| Crystal | Case | Theory | Remark | Result |
|---|---|---|---|---|
| reaction Ru(dmbd)(CO)2* → Ru(dmbd)(CO)* + CO* on Al/Ru-terminated RuAl(110) | dmbd: 2,3-dimethylbutadiene | RPBE//rev-vdW-DF2 | - | activation barrier from the adsorbed reactant 0.18 eV |
| the reaction Ni(tmeda)Cl2* → Ni(CH3N(CH3)CH2CHN(CH3)CH3)Cl2* + H* on Ni(111) | tmeda: tetramethylethylenediamine | r2SCAN+rVV10//rev-vdW-DF2 | the same calculation in rev-vdW-DF2 missed its lab check; may be bound too weakly, as this method favours another spin; the barrier may be far too high, as the path may not begin at the reactant's lowest pose; it probably has a faster way to split; only an estimate, as no saddle converged | activation barrier from the adsorbed reactant 1.49 eV; energy of the transition state relative to the gas-phase reactant -0.89 eV |
| AlI* dissociation to Al* + I* on O-precovered (8.9 nm⁻²) Al/Rh-terminated RhAl(110) | lateral cell area: 1.01 nm² | rev-vdW-DF2 | this method missed its lab check on clean surfaces' barriers; the surface itself rearranges; may include a further rebuilding of the surface | activation barrier from the adsorbed reactant 0.82 eV; reverse activation barrier from the separately adsorbed products 0.83 eV; energy of the transition state less that on the clean surface, both relative to the gas -0.60 eV |
| H2O* → OH* + H* on acac-precovered Rh(211) (1.7 acac/nm²) | 1.78 nm² cell, acac: acetylacetonate | RPBE//rev-vdW-DF2 | - | activation barrier from the adsorbed reactant 1.08 eV; reverse activation barrier from the separately adsorbed products 1.23 eV |